Computed values

[AM05] As5 Cd4 P3 (P1) (remark: doubtful: it includes the strain energy of another functional's geometry): E_mix (ref. CdP₂ and CdAs₂, both Pna21) = 24.51 meV per atom
[AM05] As7 Cd4 P1 (P1) (remark: doubtful: it includes the strain energy of another functional's geometry): E_mix (ref. CdP₂ and CdAs₂, both Pna21) = 9.572 meV per atom